DFT results

[PET-MAD-S 1.6 (machine-learned potential)] CaPd12Sn3 (space group #123), Ga-on-Sn substitution (Ga_{Sn}) (site 2 of 2), 1 in every 6 substituted: ΔE_sub = 0.1 eV
[vdW-DF3-opt1] 2H-NbS2, Ir-on-Nb substitution (Ir_{Nb}), 1 in every 8 substituted (remark: doubtful: it includes the strain energy of another functional's geometry): ΔE_sub = 1.8 eV
[LAK] TaSiC2 (space group #115), Zr-on-Ta substitution (Zr_{Ta}), 1 in every 8 substituted (remark: doubtful: it includes the strain energy of another functional's geometry): ΔE_sub = -0.4 eV
[PET-OMat-S (machine-learned potential)] TaRuRhGa (space group I-4m2), Zn substituting for Ga, 1 in 8: ΔE_sub = 0.3 eV
[TM] LaBiTe (space group #129), I-on-Te substitution (I_{Te}), 1 in every 8 substituted (remark: doubtful: it includes the strain energy of another functional's geometry): ΔE_sub = -0.6 eV
[GGA-PBEsol] Cd2Hg2SeTe3 (space group #25), Au-on-Hg substitution (Au_{Hg}), 1 in every 8 substituted: ΔE_sub = 0.8 eV
[MACE-MPA-0 (machine-learned potential)] Ge3Si (space group #51), Al-on-Ge substitution (Al_{Ge}) (site 3 of 3), 1 in every 24 substituted: ΔE_sub = 0.3 eV
[GGA-PBEsol] Li2CuO2 (space group #12), Se-on-O substitution (Se_{O}), 1 in every 12 substituted: ΔE_sub = 3.4 eV
[MACE-MPA-0 (machine-learned potential)] Ti3Sn (space group #221), Mn-on-Ti substitution (Mn_{Ti}), 1 in every 24 substituted: ΔE_sub = 0.4 eV
[r2SCAN meta-GGA] pyrite-type PdN2, As-on-N substitution (As_{N}), 1 in every 32 substituted (remark: doubtful): ΔE_sub = 0.5 eV
[PET-OMAD-S (machine-learned potential)] ScPt6Al (space group #123), Ga-on-Pt substitution (Ga_{Pt}) (next to 4 Al and 8 Pt), 1 in every 24 substituted: ΔE_sub = -0.8 eV
[PET-OMAD-S (machine-learned potential)] IrPtNi4Al6 (space group P1), Ge substituting for Al (site 4 of 6), 1 in 18: ΔE_sub = 1.4 eV
[MACE-MPA-0 (machine-learned potential)] FePtCu2 (space group #119), Zn-on-Pt substitution (Zn_{Pt}), 1 in every 8 substituted: ΔE_sub = 0.7 eV
[GAM] zinc-blende CdSe (space group F-43m), Pb substituting for Cd, 1 in 16 (remark: doubtful: it includes the strain energy of another functional's geometry): ΔE_sub = 0.5 eV
[DFT-LDA] CaCuAs (space group #157), Ni-on-Cu substitution (Ni_{Cu}), 1 in every 9 substituted (remark: doubtful: it includes the strain energy of another functional's geometry): ΔE_sub = 0.5 eV
[PET-OMAD-S (machine-learned potential)] Zr3Ti3NiSb2 (space group P31m), V substituting for Ti, 1 in 9: ΔE_sub = 0.7 eV